Crystal; Case; Theory; Remark; Integrated s spin density within the atom's PAW sphere [electrons]; p contribution to the atom's net spin in its projector augmented-wave (PAW) sphere [electrons]
amorphous InGaZnO4 cooled from the melt at 270 K/ps; "O atom (neighbours Zn at 1.96 Å (which has 4 O), Zn at 1.98 Å (5 O), In at 2.08 Å (4 O), Zn at 2.13 Å (4 O); 3.28 Å from the defect) at an O vacancy (charge +1; the missing O was bonded to 2 In and 1 Ga; nearest metals In at 1.1 Å, In at 2.4 Å, Ga at 2.9 Å, Ga at 3.3 Å and Zn at 3.7 Å)"; r²SCAN; "a learned potential made the glass; the structure isn't a minimum in HSE06; this form is never the stable one in HSE06"; 0.006; 0.068